## Pt2Te3 (platinum telluride) (R-3c, No. 167)
r²SCAN+rVV10 results
mean Bader charge (Pt): -0.43 e
mean Bader charge (Te): 0.29 e

## Ba6Au2P (barium gold phosphide) (Pnnm, No. 58)
r²SCAN results
mean Bader charge (Ba): 0.93 e
mean Bader charge (Au): -1.81 e
mean Bader charge (P): -1.99 e